{"formula": "a-InGaZnO4 (low density, 5.53 g/cc)", "case": "Ga atom (neighbours O at 1.82, 1.82, 1.85 and 1.91 Å; nearest metal In at 2.99 Å; 2.52 Å from the defect) at interstitial H (charge +1; as a hydroxyl; nearest metals Zn at 2.4 Å, Ga at 2.5 Å, Ga at 2.5 Å, In at 2.6 Å and In at 3.0 Å)", "xc": "r²SCAN ΔSCF", "remark": "not checked against measurements; a learned potential made the glass; without the cell's charged background, about 0.2 eV higher per unit of positive charge", "core-electron binding energy shift ΔCEBE of Ga 2p from the Ga mean in the defect-free film [eV]": 0.72}
{"formula": "Ga2O3 (amorphous)", "case": "Ga atom (neighbours O at 1.92, 1.97, 1.97, 2.00, 2.01 and 2.12 Å; nearest metal Ga at 2.89 Å; 3.63 Å from the defect) at interstitial H (charge +1; as a hydroxyl; nearest metals Ga at 2.4 Å, Ga at 2.5 Å, Ga at 2.8 Å, Ga at 3.3 Å and Ga at 3.3 Å)", "xc": "HSE06 ΔSCF on r²SCAN geometries", "remark": "not checked against measurements; a learned potential made the glass; includes a lasting rearrangement of the glass; without the cell's charged background, about 0.2 eV higher per unit of positive charge", "core-electron binding energy shift ΔCEBE of Ga 2p from the Ga mean in the defect-free film [eV]": -0.49}